First-principles data

Formula, System, Theory, Remark, Result
WSe2 (tungsten selenide), "W knock-on, 2H, 6-fold Se-coordinated, 150 atoms at 0 K, r2SCAN+rVV10 cell, knock-on direction ~3° off [10-10], 65° off a bond direction, 1.5 Å miss distance to the W atom 2.9 Å downstream, E_PKA = 29.7 eV, one trajectory", r2SCAN molecular dynamics, -, "PE at 1057.03 fs, referenced to the perfect lattice 17.61 eV"
HCOOH* dissociation to COOH* + H* on Br/Mo(321) with 6.3 Br atoms/nm², 1.11 nm² of surface per periodic cell, harmonic transition-state theory on RPBE//rev-vdW-DF2, "the reactant is unbound in this method, so this means little", log₁₀ of the forward rate constant kf (s⁻¹) at 200 °C 11.1; log₁₀ of the forward rate constant kf (s⁻¹) at 300 °C 11.4; log₁₀ of the forward rate constant kf (s⁻¹) at 400 °C 11.6
Br-covered Si(001)-2×1, "neutral S atom on Si's site, 2.36 nm² cell", r2SCAN+rVV10, this method missed its lab check; includes a rearrangement of the surface, "segregation energy from layer 9 to layer 3 (beneath a dimer row), negative if favorable -0.30 eV"
bare Au(111), "band of the antisymmetric N-C stretch of CH3 bonded to N (mixed with the rock of CH3 bonded to N; one mode per cell) at the reacting site after the step SiMe3(NMe2) → SiMe3* + NMe2*, 1.2 nm² cell", PBEsol, not checked against measurements; the real surface's full reconstruction is left out; the product may have lower forms, infrared intensity per cell for polarization perpendicular to the surface 0.0 km/mol